Within r2SCAN+rVV10, a substrate-free HfO2 film with a thickness of 4 cation layers, cut parallel to the (111) plane of the polar Pca21 crystal (bulk polarization along c, pristine surfaces) (remark: not checked against measurements) is found to have a mean QTAIM charge of the cations in cation plane 1 from the surface at the positive end of the polarization of 2.63 e, a mean QTAIM charge of the cations in cation plane 2 from the surface at the positive end of the polarization of 2.66 e, a mean QTAIM charge of the cations in cation plane 3 from the surface at the positive end of the polarization of 2.67 e and a mean QTAIM charge of the cations in cation plane 4 from the surface at the positive end of the polarization of 2.64 e.